A Hf atom (in C6H19BHfN3O2; bonded to 3 N and O, and to O of the surface) of the adsorbed product of the step B-O-H* + Hf(NMe2)4 → B-O-Hf(NMe2)3* + HNMe2 (earlier: BCl3 binds at O-H and loses Cl as HCl, then H2O replaces the grafted group's Cl with OH, releasing HCl (twice)) on α-cristobalite SiO2(101) with 4.9 single silanols per nm² (coverage 0.61 per nm²) was studied in HSE06 ΔSCF on r2SCAN+rVV10 geometries (remark: not checked against measurements; the product may have lower forms; less sure for a transition metal in a compound), where its Hf 4f7/2 binding energy shift relative to Hf bonded to 4 N in gas-phase Hf(NMe2)4 equals 0.68 eV. Within HSE06 ΔSCF on r2SCAN+rVV10 geometries, a surface Hf atom (bonded to 6 O, and to Cl of the adsorbate; 1.4 Å below the adsorbate-free surface's top heavy atom; one of 3 alike) beside intact adsorbed TiCl4 on bare m-HfO2(-111) surface (adsorbed at an areal density of 0.76/nm²) (remark: its lab check passed, but had no case like this; less sure for a transition metal in a compound) is found to have a XPS chemical shift of Hf 4f7/2 from the substrate component of 0.16 eV. A Hf atom (bonded to 3 N and 5 C, and to O of the surface) of intact adsorbed HfCp(NMe2)3 on amorphous InGaZnO4 surface with OH at an areal density of 6.9 nm⁻² (adsorbed at an areal density of 0.86/nm²) was studied in r2SCAN ΔSCF on r2SCAN+rVV10 geometries (remark: not checked against measurements; one small patch, and a learned potential made the glass; the surface is metastable, as it has a lower form; less sure for a transition metal in a compound), where its Hf 4f7/2 BE shift vs. Hf bound to 3 N and 5 C in CpHf(NMe2)3 vapor equals 0.42 eV, its initial-state part of the Hf 4f7/2 shift (relative to Hf bonded to 3 N and 5 C in gaseous HfCp(NMe2)3) equals 1.24 eV and its final-state (screening) part of the Hf 4f7/2 shift (relative to Hf bonded to 3 N and 5 C in gaseous HfCp(NMe2)3) equals -0.82 eV. Within r2SCAN ΔSCF on r2SCAN+rVV10 geometries, a Hf atom (bonded to 4 Cl, and to 2 N of the surface) of intact adsorbed HfCl4 on amorphous Si3N4 with 4.3 NH2 and 4.3 NH per nm² (coverage 0.86 per nm²) (remark: not checked against measurements; one small patch, and a learned potential made the glass; the surface is metastable, as it has a lower form; less sure, as electrons probably drifted into a level that the hole pulls down; less sure for a transition metal in a compound) is found to have a Hf 4f7/2 binding energy shift relative to Hf bonded to 4 Cl in gas-phase HfCl4 of -3.06 eV and a screening contribution to the Hf 4f7/2 binding energy shift with respect to Hf bound to 4 Cl atoms in gaseous HfCl4 of -1.31 eV. Within r2SCAN ΔSCF on r2SCAN+rVV10 geometries, a Hf atom (in C3H8HfN; bonded to N, and to 3 O of the surface) of the adsorbed product of the step O-H* + (O)2Hf(NEtMe)2* → (O)3Hf(NEtMe)* + HNEtMe (earlier: Hf(NEtMe)4 binds at O-H and loses NEtMe as HNEtMe, then the grafted group loses NEtMe as HNEtMe to another O-H) on surface-hydroxylated (0001) α-Al2O3 (areal density of bridging OH = 15.3 nm⁻²) (adsorbed at an areal density of 0.73/nm²) (remark: not checked against measurements; the product may have lower forms; less sure for a transition metal in a compound) is found to have a Hf 4f7/2 binding energy shift relative to Hf bonded to 4 N in gas-phase Hf(NEtMe)4 of -0.52 eV, an initial-state part of the Hf 4f7/2 shift (relative to Hf bonded to 4 N in gaseous Hf(NEtMe)4) of -0.26 eV and a final-state (screening) part of the Hf 4f7/2 shift (relative to Hf bonded to 4 N in gaseous Hf(NEtMe)4) of -0.26 eV. A Hf atom (bonded to 3 N and 5 C) of intact adsorbed HfCp(NMe2)3 on pristine Rh(111) (adsorbed at an areal density of 1.01/nm²) was studied in r2SCAN ΔSCF on r2SCAN+rVV10 geometries (remark: not checked against measurements; less sure for a transition metal in a compound), where its core-level Hf 4f7/2 binding-energy shift (relative to Hf bonded to 3 N and 5 C in gaseous HfCp(NMe2)3, after adding the adsorbate-free surface's work function) equals 0.62 eV, its initial-state part of the Hf 4f7/2 shift (relative to Hf bonded to 3 N and 5 C in gaseous HfCp(NMe2)3, after adding the adsorbate-free surface's work function) equals 2.89 eV and its final-state (screening) part of the Hf 4f7/2 shift (relative to Hf bonded to 3 N and 5 C in gaseous HfCp(NMe2)3, after adding the adsorbate-free surface's work function) equals -2.27 eV. A Hf atom (in Cl3Hf; bonded to 3 Cl, and to 3 Pt of the surface) of the adsorbed product of the step HfCl4 → HfCl3* + Cl* on pristine Pt(111) (adsorbed at an areal density of 0.94/nm²) was studied in RPBE ΔSCF on r2SCAN+rVV10 geometries (remark: not checked against measurements; the program warned about the relaxation's electronic state; the product may have lower forms; less sure for a transition metal in a compound), where its XPS chemical shift of Hf 4f7/2 vs. Hf bonded to 4 Cl in HfCl4(g) (adsorbate-free surface work function added) equals -2.89 eV.